DFT results

trigonal Ta2HfC3 (#164) by r²SCAN -> density 13.85 g/cm³, energy relative to the most stable decomposition products -2 meV atom⁻¹, cohesive energy 8.36 eV/atom, DOS at the Fermi level 0.24 per eV per atom
monoclinic Ho2C2Te (#15) by HSE06 -> density 8.17 g/cm³, energy relative to the most stable decomposition products 0 meV atom⁻¹
monoclinic Ho3NTe3 (#14) by HSE06 -> density 7.60 g/cm³, energy relative to the most stable decomposition products 2 meV atom⁻¹
tetragonal Al2CuMn (#139) by r²SCAN -> density 5.33 g/cm³, energy relative to the most stable decomposition products 66 meV atom⁻¹, cohesive energy 3.79 eV/atom, DOS at the Fermi level 0.44 per eV per atom
tetragonal CuPS3 (#136) by r²SCAN -> density 3.01 g/cm³, energy relative to the most stable decomposition products -7 meV atom⁻¹, cohesive energy 3.54 eV/atom
Ba2CdSe3 (Pnma) by r²SCAN+rVV10 -> density 5.56 g/cm³, energy relative to the most stable decomposition products -30 meV atom⁻¹, cohesive energy 4.18 eV/atom
Sc3In5O12 (Ia-3d) by r²SCAN -> density 5.88 g/cm³, energy relative to the most stable decomposition products 297 meV atom⁻¹, cohesive energy 5.21 eV/atom
rhombohedral CuCo4Ti3 (#166) by r²SCAN -> density 7.35 g/cm³, energy relative to the most stable decomposition products 29 meV atom⁻¹, cohesive energy 4.88 eV/atom, DOS at the Fermi level 0.43 per eV per atom
Zr4GaN2 (Cmcm) by r²SCAN -> density 7.01 g/cm³, energy relative to the most stable decomposition products 35 meV atom⁻¹, cohesive energy 6.40 eV/atom, DOS at the Fermi level 0.34 per eV per atom
orthorhombic In2PdCa (#63) by r²SCAN+rVV10 -> density 6.98 g/cm³, energy relative to the most stable decomposition products -41 meV atom⁻¹, cohesive energy 3.70 eV/atom, DOS at the Fermi level 0.39 per eV per atom
hexagonal ZnTi2N (#194) by GGA-PBEsol -> density 5.70 g/cm³, energy relative to the most stable decomposition products 42 meV atom⁻¹, DOS at the Fermi level 0.52 per eV per atom
rhombohedral Tl2Pd3S2 (#166) by r²SCAN+rVV10 -> density 9.52 g/cm³, energy relative to the most stable decomposition products -28 meV atom⁻¹, cohesive energy 3.86 eV/atom, DOS at the Fermi level 0.47 per eV per atom
orthorhombic ScSbS3 (#62) by r²SCAN+rVV10 -> density 3.80 g/cm³, energy relative to the most stable decomposition products 1 meV atom⁻¹, cohesive energy 4.50 eV/atom
TbTaO4 (P2/c) by HSE06 -> density 9.04 g/cm³, energy relative to the most stable decomposition products -64 meV atom⁻¹
In3Sn (C2/m) by r²SCAN -> density 7.23 g/cm³, cohesive energy 2.55 eV/atom, DOS at the Fermi level 0.45 per eV per atom
hexagonal GaFe3Si2 (#191) by r²SCAN -> density 6.01 g/cm³, energy relative to the most stable decomposition products 15 meV atom⁻¹, cohesive energy 4.57 eV/atom, DOS at the Fermi level 0.26 per eV per atom
orthorhombic OsMgO4 (#65) by r²SCAN -> density 7.12 g/cm³, energy relative to the most stable decomposition products 5 meV atom⁻¹, cohesive energy 5.26 eV/atom
Ca3Sn2N2 (P21/m) by HSE06 -> density 4.25 g/cm³, energy relative to the most stable decomposition products 62 meV atom⁻¹
orthorhombic SnZrO4 (#65) by r²SCAN -> density 6.05 g/cm³, energy relative to the most stable decomposition products 41 meV atom⁻¹, cohesive energy 6.12 eV/atom
monoclinic BaZn2P2O8 (#14) by r²SCAN -> density 3.96 g/cm³, energy relative to the most stable decomposition products -35 meV atom⁻¹, cohesive energy 5.16 eV/atom
Cd2OTe (I-42d) by r²SCAN -> density 6.43 g/cm³, energy relative to the most stable decomposition products 125 meV atom⁻¹, cohesive energy 2.60 eV/atom
Ba7Bi3O2 (I4/mmm) by r²SCAN -> density 6.30 g/cm³, energy relative to the most stable decomposition products 28 meV atom⁻¹, cohesive energy 3.93 eV/atom, DOS at the Fermi level 0.38 per eV per atom
tetragonal In2AsTe (#123) by r²SCAN -> density 6.78 g/cm³, energy relative to the most stable decomposition products 202 meV atom⁻¹, cohesive energy 2.72 eV/atom, DOS at the Fermi level 0.22 per eV per atom
cubic Cr2MgSe4 (#227) by r²SCAN -> density 4.79 g/cm³, energy relative to the most stable decomposition products -16 meV atom⁻¹, cohesive energy 3.72 eV/atom